With r2SCAN, we obtain for the (011) surface of CaZn10Al2 (Fmmm) a surface energy of 0.92 J/m2.
Calculations on a (010)-oriented ScNi₃Zn₉ surface (C2/m) (without spin polarization) with r2SCAN yield a surface energy of 1.51 J/m2.
Calculations on a (0001)-oriented CdI2-type rhodium ditelluride surface with r2SCAN+rVV10 yield a surface energy of 0.41 J/m2.
With r2SCAN+rVV10, we obtain for the (311) surface of LiTi2S4 (C2/m) a surface energy of 0.56 J/m2.
With r2SCAN, we obtain for a (120)-oriented CdSnGeAsP surface (P1) (remark: may be polar) a surface energy of 0.71 J/m2.
With r2SCAN, we obtain for a (210)-oriented β-NaFeO2-type magnesium silicon nitride surface (remark: may be polar) a surface energy of 2.33 J/m2.
Calculations on the (010) surface plane of scandium digermanate (Sc₂Ge₂O₇) (P1̄) with r2SCAN yield a surface energy of 0.94 J/m2.
Calculations on the (011) surface of CaMnSnO4 (Pmc21) with r2SCAN+U (remark: may be polar) yield a surface energy of 1.14 J/m2.
Calculations on a (001)-oriented gamma-trizinc diphosphate surface with r2SCAN yield a surface energy of 0.66 J/m2.
With r2SCAN, we obtain for a (130)-oriented ScPdZn surface (Cmcm) a surface energy of 1.31 J/m2.
Calculations on a (101̄3)-oriented MoCo₃ surface (P6̄m2) with r2SCAN yield a surface energy of 2.30 J/m2.
Calculations on a (112̄)-oriented SrCaLaBiO₆ surface (P2₁) with r2SCAN (remark: may be polar) yield a surface energy of 1.17 J/m2.
With r2SCAN, we obtain for a (110)-oriented Ba₂U₂O₇ surface (Imma) a surface energy of 0.85 J/m2.
Calculations on a (001)-oriented Cu₂ZnSnTe₃Se surface (Cm) with r2SCAN+rVV10 yield a surface energy of 0.46 J/m2.
Calculations on the (110) surface of CdGaSbTe (Pca21) with r2SCAN+rVV10 yield a surface energy of 0.46 J/m2.
With r2SCAN+rVV10, we obtain for a (100)-oriented orthorhombic perovskite strontium zirconium trioxide surface (Pnma) a surface energy of 1.53 J/m2.
With r2SCAN, we obtain for a (112̄0)-oriented CaCd₄O₅ surface (P6̄m2) a surface energy of 0.88 J/m2.
Calculations on a (101)-oriented LiGaPo₂ surface (I4̄2d) with r2SCAN+rVV10 yield a surface energy of 0.39 J/m2.
Calculations on the (0001) surface of Nb3VS6 (P6322) with r2SCAN yield a surface energy of 0.96 J/m2.
With r2SCAN, we obtain for the (01-15) surface of NbMo4 (R-3m) a surface energy of 2.93 J/m2.
Calculations on the (10-13) surface of theta-Ni2Si (P63/mmc) (no spin) with PBEsol yield a surface energy of 2.14 J/m2.
With r2SCAN, we obtain for the (101) surface plane of germanium ditelluride (GeTe₂) (I4̄2d) a surface energy of 0.24 J/m2.
With r2SCAN, we obtain for the (001) surface of Sc11Cu4Al9 (Cmmm) a surface energy of 1.61 J/m2.
Calculations on a (101)-oriented FeCoB₃ surface (Cmcm) with r2SCAN yield a surface energy of 1.78 J/m2.
Calculations on the (11-21) surface of Fe6Ge2B (P-62m) with r2SCAN yield a surface energy of 1.73 J/m2.
With r2SCAN+rVV10, we obtain for a (0001)-oriented Ta₂Mo₂O₁₁ surface (R3̄m) a surface energy of 0.26 J/m2.
Calculations on a (21̄1̄3)-oriented GeAs₂S₆ surface (R3) with r2SCAN+rVV10 (remark: may be polar) yield a surface energy of 0.25 J/m2.
With r2SCAN, we obtain for the (301) surface of W4Mo5 (I4/mmm) a surface energy of 3.25 J/m2.
With r2SCAN, we obtain for a (0001)-oriented InGeSe₃ surface (R3̄) a surface energy of 0.04 J/m2.
Calculations on a (101)-oriented GdPt₂O₄ surface (I4₁/a) with r2SCAN yield a surface energy of 1.63 J/m2.
With r2SCAN+rVV10, we obtain for a (110)-oriented TaSb₃O₇ surface (P1) a surface energy of 0.47 J/m2.
With r2SCAN, we obtain for a (001)-oriented Zr₃Rh₅ surface (Cmcm) a surface energy of 2.12 J/m2.